Simulation summary

monoclinic Zr₂V₂C₃ in No. 12, (001) facet | r²SCAN | work function Φ 3.95 eV